First-principles data

* AsTe3 in R-3m: r2SCAN+rVV10 volume 28 Å³/atom
* tetragonal Pt4HgCdB2 in I-42m, #121: GGA-PBEsol volume 18 Å³/atom